First-principles data

Crystal	Symmetry	Functional	Modulus of elasticity in shear [GPa]	Modulus of elasticity [GPa]
Ta2IrAl3	Cmcm	r2SCAN	117	295
As4 Ba2 Cu1 Fe1 Pd1 Zn1	Pccm, No. 49	r2SCAN	26	69
B1 Sb2 Ti3 Zr3	P-62m, No. 189	r2SCAN	86	212
As1 S39 Ta14 W6	Pm, No. 6	r2SCAN+rVV10	36	88
Ag2 Ba3 O5	Pbca, No. 61	r2SCAN	36	93
CuZnBeAlTe4	I-4	r2SCAN	30	76
Al1 Mn2 Zn1	P4/mmm, No. 123	r2SCAN	61	151
Li7Pt2Bi3	P-3m1	r2SCAN+D4	20	53